Formula  Symmetry  System  Theory  Result  measured
Ga3Pt4La2Si  No. 115  -  r2SCAN  unit-cell parameter a 4.346 Å; unit-cell edge length c 10.17 Å  -
BiInNa2I6  No. 146  point defect Hf_Bi, 1 in 4  r2SCAN  unit-cell parameter a 8.025 Å; unit-cell edge length c 22.29 Å; average distance from the dopant site to its 6 nearest neighbors 2.905 Å; relative change in volume per atom -1.479 %  -
Cr3Si  Pm-3n  Sb substituting for Si, 1 in 8  r2SCAN  unit-cell parameter a 4.509 Å; average distance from the dopant site to its 12 nearest neighbors 2.612 Å; relative change in volume per atom 2.490 %  -
In4CuIr  No. 123  -  r2SCAN  unit-cell parameter a 4.481 Å; unit-cell edge length c 6.316 Å  -
chalcopyrite GaCuTe2  -  point defect Ag_Cu, 10% Ag  HSE06  unit-cell parameter a 6.090 Å; unit-cell edge length c 12.06 Å; average distance from the dopant site to its 4 nearest neighbors 2.753 Å; relative change in volume per atom 1.132 %  -
rhombohedral TaBiBa2O6  -  point defect Gd_Ba, 1 in 8  PBEsol  unit-cell parameter a 6.097 Å; unit-cell edge length c 14.42 Å; average distance from the dopant site to its 3 nearest neighbors 2.315 Å; relative change in volume per atom -0.319 %  -
SnIr2U2  No. 127  point defect In_Sn, 25% In  PBEsol  unit-cell parameter a 7.592 Å; unit-cell edge length c 3.477 Å; average distance from the dopant site to its 14 nearest neighbors 3.236 Å; relative change in volume per atom -0.056 %  -
Ta4Hf3C7  No. 2  -  r2SCAN  unit-cell parameter a 3.201 Å; b-axis lattice constant 5.555 Å; unit-cell edge length c 9.605 Å  -
PtSeTe  P3m1  -  r²SCAN+D3(BJ)  unit-cell parameter a 3.906 Å; unit-cell edge length c 25.59 Å  -
AlCuTi  No. 187  -  r2SCAN  unit-cell parameter a 4.186 Å; unit-cell edge length c 2.895 Å  -
AlY3N  No. 63  -  r2SCAN  unit-cell parameter a 3.601 Å; b-axis lattice constant 12.72 Å; unit-cell edge length c 9.641 Å; volumetric mass density 4.628 g/cm³; average nearest-neighbor distance 2.577 Å; separation of the closest pair of atoms 2.430 Å  -
Al2Mo5Ti  No. 166  -  r2SCAN  unit-cell parameter a 4.432 Å; unit-cell edge length c 21.69 Å  -
AlCr5V6  No. 12  point defect Mn_V (next to 1 Al, 7 Cr and 6 V), 1 in 12  r2SCAN  unit-cell parameter a 7.139 Å; b-axis lattice constant 12.33 Å; unit-cell edge length c 4.113 Å; average distance from the dopant site to its 14 nearest neighbors 2.667 Å; relative change in volume per atom -0.976 %  -
3R β-CuCNS  No. 160  point defect Cd_Cu, 25% Cd  r2SCAN  unit-cell parameter a 4.025 Å; unit-cell edge length c 16.58 Å; average distance from the dopant atom to the nearest neighboring atom 2.302 Å; relative change in volume per atom 14.32 %  -
Nb6FeAs2  P31m  -  r2SCAN  unit-cell parameter a 7.077 Å; unit-cell edge length c 3.429 Å  -
MoVC  No. 29  point defect B_C, 1 in 8  r2SCAN  unit-cell parameter a 5.924 Å; b-axis lattice constant 4.602 Å; unit-cell edge length c 5.138 Å; average distance from the dopant site to its 6 nearest neighbors 2.113 Å; relative change in volume per atom 0.770 %  -
MoSTe  No. 62  point defect Sb_S, 1 in 8  r²SCAN+D3(BJ)  unit-cell parameter a 13.95 Å; b-axis lattice constant 3.361 Å; unit-cell edge length c 5.745 Å; average distance from the dopant site to its 3 nearest neighbors 2.768 Å; relative change in volume per atom 1.219 %  -
IrGe4  No. 152  point defect Mo_Ge (site 1 of 3), 1 in 24  r2SCAN  unit-cell parameter a 6.256 Å; unit-cell edge length c 7.749 Å; average distance from the dopant site to its 9 nearest neighbors 2.692 Å; relative change in volume per atom -0.183 %  -
Ga2CuAsSe2  No. 119  -  r2SCAN  unit-cell parameter a 3.962 Å; unit-cell edge length c 16.94 Å  -
PtSn2Zr2S10  No. 156  -  r²SCAN+D3(BJ)  unit-cell parameter a 3.637 Å; unit-cell edge length c 28.68 Å  -
TlLuS2  No. 166  -  HSE06  unit-cell parameter a 3.955 Å; unit-cell edge length c 22.59 Å; volumetric mass density 7.216 g/cm³; average nearest-neighbor distance 2.845 Å; separation of the closest pair of atoms 2.712 Å  a = 3.98, c = 22.59 Å (alpha-NaFeO2 type)
CuLi2AsS4  No. 121  -  HSE06  unit-cell parameter a 5.308 Å; unit-cell edge length c 11.03 Å  -
Ti8CN4  No. 115  point defect Mn_Ti (site 1 of 4), 1 in 16  r2SCAN  unit-cell parameter a 4.196 Å; unit-cell edge length c 8.585 Å; average distance from the dopant site to its 4 nearest neighbors 2.110 Å; relative change in volume per atom -0.483 %  -
Ag2AuLa6  No. 164  -  PBEsol  unit-cell parameter a 5.445 Å; unit-cell edge length c 10.11 Å; volumetric mass density 7.972 g/cm³; average nearest-neighbor distance 3.109 Å; separation of the closest pair of atoms 3.045 Å  -